Simulation summary

DFT (PBE) gives Zr4CN3 (Pm-3m, no. 221) a density of electronic states g(E) within roughly 0.4 eV on either side of the Fermi level of 0.285 states/eV per atom.